Calculated properties

4H-elemental silver [P6_3/mmc] | SCAN+rVV10 | electronic DOS in a window of about ±0.2 eV centered on the Fermi energy: 0.268 states/eV per atom | ⟨v_F⟩: 14.10 10⁵ m/s
InGaAsSb [P4mm], (110) surface, 8.1 Å film | DFT-LDA | electronic DOS in a window of about ±0.2 eV centered on the Fermi energy: 0.194 states/eV per atom
Rh5Cu [P4/mmm], (1 1 0) face, 3.8 Å thick film | HSE06 hybrid DFT | electronic DOS in a window of about ±0.2 eV centered on the Fermi energy: 1.355 states/eV per atom
SrAu2Sn2 [P2_1/m] | r2SCAN meta-GGA (remark: doubtful) | electronic DOS in a window of about ±0.2 eV centered on the Fermi energy: 0.417 states/eV per atom
L12 NbRu3, (3 1 1) face, 5.8 Å thick film | DFT (PBEsol) | electronic DOS in a window of about ±0.2 eV centered on the Fermi energy: 1.291 states/eV per atom
CoCu3 [P-6m2] | r2SCAN meta-GGA | electronic DOS in a window of about ±0.2 eV centered on the Fermi energy: 0.498 states/eV per atom | ⟨v_F⟩: 5.523 10⁵ m/s | degree of spin polarisation around E_F: -37.82 % | polycrystalline shear modulus in the Voigt-Reuss-Hill approximation: 62.80 GPa | VRH Young's modulus: 167.8 GPa | elastic constant C11: 272.1 GPa
Ti3Ir [Fm-3m] | HSE06 hybrid DFT | electronic DOS in a window of about ±0.2 eV centered on the Fermi energy: 1.179 states/eV per atom | ⟨v_F⟩: 3.631 10⁵ m/s
Mg2La8In [C2/m], (1 1 0) face, 10.4 Å thick film | r2SCAN+SOC | electronic DOS in a window of about ±0.2 eV centered on the Fermi energy: 1.323 states/eV per atom
Zr2TaSi2 [P4/mbm], (100) surface, 6.8 Å film | DFT (PBEsol) | electronic DOS in a window of about ±0.2 eV centered on the Fermi energy: 1.053 states/eV per atom
Hf5TaC6, (010) film, about 15 Å thick ({110} on the underlying cubic axes), with Ge for the outermost C | HSE06 hybrid DFT | electronic DOS in a window of about ±0.2 eV centered on the Fermi energy: 0.243 states/eV per atom
Nb5Ge [Cmmm], (0 1 0) face, 20.3 Å thick film | HSE06 hybrid DFT | electronic DOS in a window of about ±0.2 eV centered on the Fermi energy: 0.689 states/eV per atom
AgIn4 [I4/m], (0 0 1) face, 7.3 Å thick film | HISS (remark: doubtful: the cell's symmetry or starting geometry may have kept it from a lower structure) | electronic DOS in a window of about ±0.2 eV centered on the Fermi energy: 0.401 states/eV per atom
Sr2IrAuIn4 [Amm2], (0 1 0) face, 11.2 Å thick film | r2SCAN meta-GGA | electronic DOS in a window of about ±0.2 eV centered on the Fermi energy: 0.615 states/eV per atom
La3Ni2Si3 [Cmcm], (0 1 0) face, 10.9 Å thick film | N12 | electronic DOS in a window of about ±0.2 eV centered on the Fermi energy: 0.701 states/eV per atom
WMoIrAg [Pmma] | r2SCAN meta-GGA | electronic DOS in a window of about ±0.2 eV centered on the Fermi energy: 0.548 states/eV per atom
ScZr8, (001) surface slab, with a thickness of about 9 Å | optPBE-vdW | electronic DOS in a window of about ±0.2 eV centered on the Fermi energy: 1.923 states/eV per atom
trigonal barium disilicide [P-3m1] | rMS-RPBEl | electronic DOS in a window of about ±0.2 eV centered on the Fermi energy: 0.280 states/eV per atom | ⟨v_F⟩: 5.641 10⁵ m/s
LaCo2Zn5, (010) surface slab, ≈7-Å-thick layer with the outermost Zn substituted by Ga, indices in the ordered crystal's lattice basis | HSE06 hybrid DFT (remark: doubtful) | electronic DOS in a window of about ±0.2 eV centered on the Fermi energy: 0.422 states/eV per atom
Tm2Ni2Al [Immm] | HSE06 hybrid DFT | electronic DOS in a window of about ±0.2 eV centered on the Fermi energy: 0.464 states/eV per atom | degree of spin polarisation around E_F: 0.69 % | highest spin magnetic moment among all atomic sites: 2.000 μ_B
TiNbMo [P3m1], (11-20) surface, 11.2 Å film | r2SCAN meta-GGA | electronic DOS in a window of about ±0.2 eV centered on the Fermi energy: 1.131 states/eV per atom
Ti2Pt3Cu3 [R32], (10-10) surface, 10.1 Å film | DFT (PBEsol) | electronic DOS in a window of about ±0.2 eV centered on the Fermi energy: 0.627 states/eV per atom
LaBi2Sb2 [Cmcm], (001) surface, 4.7 Å film | r2SCAN meta-GGA | electronic DOS in a window of about ±0.2 eV centered on the Fermi energy: 0.361 states/eV per atom
YNi2In [P6_3/mmc], (10-10) face, 7.5 Å thick film | r2SCAN meta-GGA | electronic DOS in a window of about ±0.2 eV centered on the Fermi energy: 0.687 states/eV per atom
NbRuCu [I4mm], (1 1 0) face, 4.6 Å thick film | BEEF-vdW | electronic DOS in a window of about ±0.2 eV centered on the Fermi energy: 0.982 states/eV per atom
NiNbP2 [P6_3/mmc], (11-20) face, 8.4 Å thick film | r2SCAN meta-GGA | electronic DOS in a window of about ±0.2 eV centered on the Fermi energy: 0.403 states/eV per atom
Mg3Zn2In, (110) film, about 9 Å thick (on the ordered crystal's own axes) | r2SCAN meta-GGA (remark: doubtful) | electronic DOS in a window of about ±0.2 eV centered on the Fermi energy: 0.440 states/eV per atom
Rh2ZnIn5 [P4_2/m], (0 0 1) face, 3.6 Å thick film | HSE06 hybrid DFT | electronic DOS in a window of about ±0.2 eV centered on the Fermi energy: 0.534 states/eV per atom
Ta3Mo [P2_1/m], (0 0 1) face, 11.0 Å thick film | r2SCAN meta-GGA | electronic DOS in a window of about ±0.2 eV centered on the Fermi energy: 0.886 states/eV per atom
WTiSiGe3 [C2] | r2SCAN meta-GGA | electronic DOS in a window of about ±0.2 eV centered on the Fermi energy: 0.338 states/eV per atom
AgInSn [R3m], (11-20) face, 8.4 Å thick film | HSE06 hybrid DFT | electronic DOS in a window of about ±0.2 eV centered on the Fermi energy: 0.309 states/eV per atom
VCr7 [I4/mmm], (1 0 0) face, 8.0 Å thick film | r2SCAN meta-GGA | electronic DOS in a window of about ±0.2 eV centered on the Fermi energy: 0.870 states/eV per atom
Ti3TaIn2 [P-3m1], (10-10) face, 12.1 Å thick film | HSE06 hybrid DFT | electronic DOS in a window of about ±0.2 eV centered on the Fermi energy: 0.649 states/eV per atom